Q: What does DFT-r2SCAN give for a Ga atom (bonded to 4 O; 2.98 Å from the defect) at an O vacancy (charge +2; the missing O was bonded to 3 In and 1 Zn; nearest metals In at 2.1 Å, Zn at 2.2 Å, In at 2.4 Å, In at 2.9 Å and Ga at 3.0 Å) in glassy InGaZnO₄ (remark: such values missed their lab check; a learned potential made the glass)?
A: The ⁷¹Ga C_Q is -14.4 MHz and the EFG asymmetry parameter η is 0.50.

Q: What does LAK on r²SCAN geometries give for a Ga atom (bonded to 5 O; 3.77 Å from the defect) at an O vacancy holding one H (charge +1; as H on metal; the missing O was bonded to 1 In, 1 Ga and 2 Zn; nearest metals Ga at 1.7 Å, Zn at 2.1 Å, Zn at 2.3 Å, In at 2.8 Å and Ga at 3.5 Å) in amorphous InGaZnO_x (In/Ga/Zn molar ratio 1/3/2) (remark: such values missed their lab check; a learned potential made the glass)?
A: The ⁷¹Ga C_Q is -9.2 MHz.

Task: estimate the DFT-r2SCAN result for a Ga atom (bonded to 4 O; 3.29 Å from the defect) at interstitial H (charge -1; as a hydroxyl; nearest metals Ga at 2.6 Å, Ga at 2.6 Å, Ga at 2.8 Å, Ga at 2.9 Å and Ga at 3.1 Å) in glassy Ga₂O₃ (remark: such values missed their lab check; a learned potential made the glass; metals trap two of the electrons, and in HSE06 such forms are almost never as stable as charge +1; includes a lasting rearrangement of the glass).
Answer: ⁷¹Ga C_Q 17.4 MHz and EFG asymmetry parameter η 0.76